DFT results

Mg2GeSiN4 (No. 7), +1.5% uniaxial deformation along [010] | revPBE+D3 | hole effective mass (harmonic mean over directions): 1.661 mₑ
YGaN2 (No. 115) | PBE | hole effective mass (harmonic mean over directions): 1.463 mₑ | G_Hill: 35.26 GPa | Hill Young's modulus EH: 96.70 GPa | elastic constant C11: 208.8 GPa | elastic constant C12: 59.94 GPa
MgCsBr3 (No. 194) | PBEsol | hole effective mass (harmonic mean over directions): 1.269 mₑ
PbHf2SiO8 (No. 119) | revPBE (remark: doubtful) | hole effective mass (harmonic mean over directions): 3.889 mₑ
SnF4 (No. 139), (001) biaxial strain, ε = -1.6% | rev-vdW-DF2 (remark: doubtful) | hole effective mass (harmonic mean over directions): 3.026 mₑ
La3LuO6 (Pm), +5.4% shear strain between [001] and [010] | PBE | hole effective mass (harmonic mean over directions): 2.140 mₑ | energy relative to the unstrained structure: 6.403 meV/atom | shear stress component: 2.358 GPa
Ge3SO6 (No. 63) | LDA (remark: doubtful) | hole effective mass (harmonic mean over directions): 2.999 mₑ
akimotoite (MgSiO3), (0001) biaxial strain, ε = -1% | mBJ (remark: doubtful) | hole effective mass (harmonic mean over directions): 4.088 mₑ